Calculated properties

| formula | case | theory | remark | result |
|---|---|---|---|---|
| Si(110), with one H on each top Si atom, after replacing 0.8 H per nm² by Cl | reaction H(surface) + HCl(g) → Cl(surface) + H2(g), 1.25 nm² cell | rev-vdW-DF2//r2SCAN+rVV10 | r2SCAN+rVV10 missed its lab check on metals | mean reaction energy (from zero up to this coverage) -0.84 eV |
| hydroxylated monoclinic HfO2(-111), with 2.3 terminal OH and 2.3 bridging OH per nm², after replacing 1.5 OH per nm² by Cl | reaction OH(surface) + HCl(g) → Cl(surface) + H2O(g), 1.31 nm² cell | HSE06//r2SCAN+rVV10 | not checked against measurements | mean reaction energy (from zero up to this coverage) -0.48 eV; mean reaction energy (from 0.8 per nm² up to this coverage) -0.55 eV |